Formula	Space group	Case	observed	Method	Remark	Result
Sr3Pt4Zn4	I-43m	-	-	SevenNet-0 (machine-learned potential)	-	polycrystalline shear modulus in the Voigt-Reuss-Hill approximation 15.13 GPa; modulus of elasticity (Hill average) 42.46 GPa; elastic stiffness constant C11 104.6 GPa; elastic stiffness constant C12 57.54 GPa; elastic stiffness constant C44 11.17 GPa; ν (Hill average) 0.403
Sr2Pd (001)	Pnma	14.5 Å slab	-	HSE06	-	computed energy band gap 0.00 eV
HfNi2B2	I4/mmm	-	-	PBEsol	-	electronic density of states near the Fermi level (within about 0.2 eV) 0.536 states/eV per atom; polycrystalline shear modulus in the Voigt-Reuss-Hill approximation 158.5 GPa; modulus of elasticity (Hill average) 394.6 GPa; elastic stiffness constant C11 403.8 GPa; elastic stiffness constant C12 190.6 GPa; elastic stiffness constant C13 166.2 GPa
Ba4PbAt4	-	thin (001)-oriented layer, ~11 Å thick, indexed on the ordered crystal's axes, outermost At replaced by I	-	HSE06	-	VBM depth below vacuum 3.24 eV
HfZr2Cr2N5	C2/m	neutral point defect Vac_Zr, 30 atoms per supercell, pure elements as reference	-	PBEsol	-	defect formation enthalpy ΔHf 3.12 eV
FeCoTe4	P2/m	-	-	rVV10	without LO-TO splitting	ω_max(Γ) 222 cm⁻¹
Gd3FeAlS7	P63	-	-	r²SCAN	-	maximum local spin moment 7.008 Bohr magnetons
Zr3Ti4NiSi8	Pm	neutral Zr vacancy (site 2 of 3), 32-atom cell	-	OFR2	-	electronic density of states near the Fermi level (within about 0.4 eV) 0.507 states/eV per atom
Ta2PdSe6	C2/m	point defect Hf_Ta, 1 of 6 replaced	-	r²SCAN+D3(BJ)	-	ΔE_sub -1.14 eV
CdZn4Se2Te3	R3m	-	-	HSE06	-	a-axis lattice constant 4.274 Å; lattice parameter c 52.68 Å; mass density 5.468 g/cc; average nearest-neighbor distance ⟨dNN⟩ 2.576 Å; shortest nearest-neighbor distance 2.465 Å
CoNiCu4 (11-20)	P3m1	7.5 Å slab	-	HSE06	doubtful: it includes the strain energy of another functional's geometry	surface energy σ 1.51 J m-2
InScN2	Pmc21	neutral point defect In_Sc, 32-atom simulation cell	-	r²SCAN	-	average outward displacement of the defect's nearest neighbors 0.055 Å; largest displacement magnitude among host-lattice atoms 0.091 Å
TiVC	R3m	-	-	PET-OMAD-S (machine-learned potential)	-	elastic stiffness constant C44 25.66 GPa; ν (Hill average) 0.373; vL (polycrystal) 6.752 km s⁻¹; S-wave velocity of the polycrystalline material 3.040 km s⁻¹; θD^el 450.2 K
Sc2SbTe	R-3m	point defect Mo_Sc, 1 of 14 replaced	-	r²SCAN+SOC	-	electronic density of states near the Fermi level (within about 0.4 eV) 0.519 states/eV per atom
thortveitite-type Ca2As2O7	C2/m	Sn substituting for As, 1 in 6	-	HSE06	-	computed largest Eg near the Fermi energy 2.913 eV; computed energy separation between the highest filled and lowest empty states 2.234 eV; net spin magnetic moment per cell 1 Bohr magnetons; maximum local spin moment 0.825 Bohr magnetons
Ni2AgCu5 (110)	Pmm2	4.2 Å slab	-	EAM (force field)	-	surface energy σ 1.40 J m-2
MoTe2	P-6m2	two-dimensional (2D) nanosheet, 1-layer slab	MoTe2 (phase not stated): optical gap = 1.1 eV (monolayer, A-exciton energy)	HSE06	-	computed energy band gap 1.48 eV
WZ GaAs	-	point defect B_Ga, 1 of 18 replaced	undoped GaAs (phase not stated): band gap = 1.43 eV (near room temperature)	DD-PBE0	-	computed largest Eg near the Fermi energy 1.058 eV; computed energy separation between the highest filled and lowest empty states 1.058 eV
LiF2H	R-3m	neutral point defect Vac_Li, 32-atom simulation cell	-	r²SCAN	-	average outward displacement of the defect's nearest neighbors 0.115 Å; largest displacement magnitude among host-lattice atoms 0.121 Å
orthorhombic perovskite potassium niobium oxide	-	rubidium at the potassium position, substitution level 1/6	-	optB88-vdW	-	computed largest Eg near the Fermi energy 2.141 eV; computed energy separation between the highest filled and lowest empty states 2.141 eV
CoPSe	P21/c	-	-	r²SCAN	-	formation energy -0.48 eV per atom
t-ZrO2	-	point defect Te_Zr, 1 of 8 replaced	undoped ZrO2 (tetragonal, P42/nmc): band gap = 5.8 eV	DD-RSH-CAM	-	computed largest Eg near the Fermi energy 5.223 eV; computed energy separation between the highest filled and lowest empty states 5.223 eV
Mg2Cu3Ge	R-3m	point defect As_Ge, 1 of 4 replaced	-	PBEsol	-	electronic density of states near the Fermi level (within about 0.4 eV) 0.270 states/eV per atom
Ge4S2SeTe (11-20)	R3m	7.8 Å slab	-	HSEsol	-	VBM depth below vacuum 5.32 eV